{"compound": "ordered Ba1.5Sr1.5Sn0.5Ge0.5O", "space_group": "No. 166", "method": "WC", "remark": "doubtful: it includes the strain energy of another functional's geometry", "energy of mixing from Ba3Sr3Sn2O2 and Ba3Sr3Ge2O2 in the R-3m structure [meV/atom]": 3.151}